| compound | case | method | remark | ΔE$_{ads}$ relative to the clean surface (positive = weaker adsorption) [eV] |
|---|---|---|---|---|
| N2 adsorbed on Mo(110) precovered with 1.1 PhMe per nm² | periodic surface cell of 1.75 square nanometres | RPBE//rev-vdW-DF2 | the same calculation in rev-vdW-DF2 missed its lab check on clean surfaces; the clean surface's cell may differ in width | -0.07 |